Simulation summary

ωB97X-D3(BJ) gives the gas-phase oxidative addition Ir(hfac)(CO)2 + H2 → IrH2(hfac)(CO)2 (hfac: hexafluoroacetylacetonate) a cleaved H-H bond distance in the product of 2.14 angstrom, a MBO of the cleaved H–H bond in the product of 0.03, a Ir-H distance (shorter new bond in the product) of 1.57 Å, a Ir-H Mayer bond order (shorter new bond in the product) of 0.89, a Ir-H distance (longer new bond in the product) of 1.60 Å and a Ir-H Mayer bond order (longer new bond in the product) of 0.85. ωB97X-D3(BJ) gives an intermediate in the gas-phase formation of RhH3(CO)3 from RhH(CO)3 and H2 via oxidative addition (singlet, with both the old and the new bonds) a breaking H–H bond length of 0.84 angstrom, a Mayer bond order of the breaking H–H bond of 0.69, a Rh-H internuclear distance for the bond formed in going from reactants to products of 1.82 angstrom and a MBO of the Rh–H bond that forms in the reaction of 0.31. ωB97X-D3(BJ) predicts that the gas-phase oxidative addition Pt(CH2CHCH2)2 + H2 → PtH2(CH2CHCH2)2 has a cleaved H-H bond distance in the product of 2.06 angstrom, a MBO of the cleaved H–H bond in the product of 0.06, a Pt-H distance in the product (new bond) of 1.57 angstrom, a Mayer bond order of the new Pt-H bond in the product of 0.84 and a Pt Hirshfeld charge (product) of 0.36 e. ωB97X-D3(BJ) gives the transition state of the gas-phase oxidative addition IrCp(CO) + H2 → IrH2Cp(CO) (triplet path) a r_H–H (bond being broken) of 1.05 angstrom, a Mayer bond order (MBO) of the H–H bond being broken of 0.42, a Ir-H distance (shorter forming bond) of 1.65 Å, a Ir-H Mayer bond order (shorter forming bond) of 0.56, a Ir-H distance (longer forming bond) of 1.70 Å and a Ir-H Mayer bond order (longer forming bond) of 0.53. ωB97X-D3(BJ) gives the bimolecular oxidative-addition reaction between Co(CO)3(g) and H2(g) producing CoH2(CO)3(g) (remark: a species has a lower, rearranged form; the path may end in a higher isomer of the product) a cleaved H-H bond distance in the product of 3.03 angstrom, a MBO of the cleaved H–H bond in the product of 0.10, a Co-H distance in the product (new bond) of 1.52 angstrom, a Mayer bond order of the new Co-H bond in the product of 0.69 and a Co Hirshfeld charge (product) of -0.03 e. ωB97X-D3(BJ) gives an intermediate of the gas-phase oxidative addition Ru(C2H5)Cp(CO) + H2 → RuH2(C2H5)Cp(CO) (singlet, with both the old and the new bonds) a breaking H–H bond length of 0.98 angstrom, a Mayer bond order of the breaking H–H bond of 0.45 and a Ru-H internuclear distance for the bond formed in going from reactants to products of 1.65 angstrom. ωB97X-D3(BJ) gives the transition state of the gas-phase protolysis GeH4 + CH3OH → GeH3OCH3 + H2 (singlet path) a length of the forming H–H bond of 1.11 angstrom and a Mayer bond order of the forming H-H bond of 0.44. ωB97X-D3(BJ) predicts that the gas-phase oxidative addition CuCp + H2 → CuH2Cp (remark: a species has a lower, rearranged form; a species is a high-lying triplet, not what would really form) has a cleaved H-H bond distance in the product of 2.43 angstrom, a MBO of the cleaved H–H bond in the product of 0.00, a Cu-H distance in the product (new bond) of 1.56 angstrom, a Mayer bond order of the new Cu-H bond in the product of 0.75 and a Cu Hirshfeld charge (product) of 0.35 e. ωB97X-D3(BJ) predicts that the TS for gas-phase activation of H2 by RhCl(CO) via oxidative addition to form RhH2Cl(CO) (singlet path) (remark: spin-contaminated) has a r_H–H (bond being broken) of 0.76 angstrom, a Mayer bond order (MBO) of the H–H bond being broken of 1.00, a Rh-H distance (forming bond) of 5.29 angstrom and a Mayer bond order between the bond-forming Rh and H atoms of 0.00. ωB97X-D3(BJ) predicts that the gas-phase oxidative addition Ru(C2H5)Cp(CO) + H2 → RuH2(C2H5)Cp(CO) (remark: a species has a lower, rearranged form) has a cleaved H-H bond distance in the product of 2.73 angstrom, a MBO of the cleaved H–H bond in the product of 0.00, a Ru-H distance in the product (new bond) of 1.57 angstrom and a Ru Hirshfeld charge (product) of 0.32 e. ωB97X-D3(BJ) gives the gas-phase oxidative addition Rh(EtCp)(CO) + H2 → RhH2(EtCp)(CO) a cleaved H-H bond distance in the product of 1.88 angstrom, a MBO of the cleaved H–H bond in the product of 0.03, a Rh-H distance in the product (new bond) of 1.55 angstrom and a Rh Hirshfeld charge (product) of 0.25 e. ωB97X-D3(BJ) predicts that the gas-phase addition MoO2I2 + H2 → MoH(O)(OH)I2 has a cleaved H-H bond distance in the product of 3.64 angstrom, a MBO of the cleaved H–H bond in the product of 0.00, a Mo-H distance in the product (new bond) of 1.66 angstrom, a Mayer bond order of the new Mo-H bond in the product of 0.87, a H-O distance in the product (new bond) of 0.97 angstrom and a Mayer bond order of the new H-O bond in the product of 0.94. ωB97X-D3(BJ) predicts that the bimolecular oxidative-addition reaction between CoCl2(g) and H2(g) producing CoH2Cl2(g) (remark: a species has a lower, rearranged form; a species is a high-lying doublet, not what would really form) has a cleaved H-H bond distance in the product of 2.12 angstrom, a MBO of the cleaved H–H bond in the product of 0.00, a Co-H distance in the product (new bond) of 1.42 angstrom, a Mayer bond order of the new Co-H bond in the product of 0.88 and a Co Hirshfeld charge (product) of 0.23 e. ωB97X-D3(BJ) predicts that the reactant complex of the gas-phase reaction MoH2Cp2 + C6H5OH → MoH(OC6H5)Cp2 + H2 (singlet; second reactant: a molecular model of a phenolic hydroxyl; surface modeled: an oxidised carbon mask, or a resist) has an internuclear distance R(H–H) of the bond created by the reaction of 1.82 angstrom and a H–H Mayer bond order (bond formed in the reaction) of 0.05. ωB97X-D3(BJ) gives the gas-phase oxidative addition Ir(Me-amd)(CO)2 + H2 → IrH2(Me-amd)(CO)2 (Me-amd: N,N'-dimethylacetamidinate) a cleaved H-H bond distance in the product of 2.16 angstrom, a MBO of the cleaved H–H bond in the product of 0.02, a Ir-H distance (shorter new bond in the product) of 1.59 Å, a Ir-H Mayer bond order (shorter new bond in the product) of 0.88, a Ir-H distance (longer new bond in the product) of 1.62 Å and a Ir-H Mayer bond order (longer new bond in the product) of 0.85. ωB97X-D3(BJ) gives the bimolecular oxidative-addition reaction between RhCl(CO)2(g) and H2(g) producing RhH2Cl(CO)2(g) (remark: a species has a lower, rearranged form) a cleaved H-H bond distance in the product of 1.48 angstrom, a MBO of the cleaved H–H bond in the product of 0.12, a Rh-H distance in the product (new bond) of 1.54 angstrom, a Mayer bond order of the new Rh-H bond in the product of 0.85 and a Rh Hirshfeld charge (product) of 0.22 e.